Simulation summary

AlAuV (space group Cmcm) was studied in r²SCAN, where its lattice constant a equals 4.414 Å, its lattice constant b equals 7.653 Å, its lattice constant c equals 5.630 Å, its density equals 9.599 g/cm³, its mean distance to the nearest neighbour equals 2.638 Å and its mean distance from V to its 14 nearest neighbours equals 2.899 Å.